First-principles data

| formula | space group | theory | lattice constant a [Å] | lattice constant c [Å] | density [g/cm³] | mean distance to the nearest neighbour [Å] | shortest distance between two atoms [Å] |
|---|---|---|---|---|---|---|---|
| CoFe4 | I4/mmm | GGA-PBE | 2.840 | 14.30 | 8.128 | 2.457 | 2.457 |